DFT results

Crystal, Symmetry, System, Theory, Result
gallium aluminum indium antimonide Ga2AlInSb4, No. 25, "ε_[010] = +3%, uniaxial", DFT (PBE), longest distance from Ga to its first shell of neighbours 2.748 Å; mean transverse strain -0.768 %
Ga6AsSb5, No. 8, biaxially strained by -1% in the (001) plane, r2SCAN meta-GGA, longest distance from Ga to its first shell of neighbours 2.668 Å; strain normal to the (001) plane 0.524 %
Ga6AlAs6Sb, No. 8, biaxially strained by -1.6% in the (001) plane, DFT (PBEsol), longest distance from Ga to its first shell of neighbours 2.611 Å; strain normal to the (001) plane 1.264 %
cadmium gallium arsenide CdGa2As2, No. 65, under 4 GPa, r²SCAN+D3(BJ), longest distance from Ga to its first shell of neighbours 2.770 Å; change in volume -5.223 %
InGaSeTe, No. 69, "ε_[010] = +1.5%, uniaxial", DFT (PBEsol), longest distance from Ga to its first shell of neighbours 2.647 Å
Ga4PAsSb2, No. 1, "ε_[100] = +1.5%, uniaxial", DFT (PBE), longest distance from Ga to its first shell of neighbours 2.717 Å; mean transverse strain -0.327 %
Ti2GaSeS2, No. 5, "ε_[010] = -1.2%, uniaxial", DFT (PBEsol), longest distance from Ga to its first shell of neighbours 2.639 Å; mean transverse strain 0.355 %
InGa3As2Sb2, No. 6, biaxially strained by -3% in the (001) plane, DFT (PBE), longest distance from Ga to its first shell of neighbours 2.712 Å; strain normal to the (001) plane 1.689 %
barium calcium gallium oxide BaCaGa4O8, No. 44, biaxially strained by +1% in the (001) plane, DFT (PBEsol), longest distance from Ga to its first shell of neighbours 1.854 Å; strain normal to the (001) plane -0.780 %
GaAlO3, Cm, -0.8% uniaxial strain along [001], DFT (PBEsol), longest distance from Ga to its first shell of neighbours 2.043 Å; mean transverse strain 0.260 %
Ga3AlO6, Cm, +1.5% uniaxial strain along [001], DFT (PBE), longest distance from Ga to its first shell of neighbours 2.135 Å; mean transverse strain -0.456 %
copper gallium oxide CuGaO2, No. 36, biaxially strained by +0.5% in the (001) plane, rev-vdW-DF2, longest distance from Ga to its first shell of neighbours 2.000 Å; strain normal to the (001) plane -0.655 %
Ga3PAs2, No. 8, "ε_[001] = -1.2%, uniaxial", DFT (PBE), longest distance from Ga to its first shell of neighbours 2.492 Å; mean transverse strain 0.317 %
gallium aluminum phosphide GaAl2P3, No. 9, biaxially strained by +3.6% in the (010) plane, DFT (PBE), longest distance from Ga to its first shell of neighbours 2.459 Å; strain normal to the (010) plane -1.739 %
In2Ga3As5, Imm2, -0.8% biaxial strain in the (001) plane, r2SCAN meta-GGA, longest distance from Ga to its first shell of neighbours 2.478 Å; strain normal to the (001) plane 0.730 %
gallium aluminum nitride Ga5AlN6, No. 8, under 5 GPa, DFT (PBE), longest distance from Ga to its first shell of neighbours 1.971 Å; change in volume -2.660 %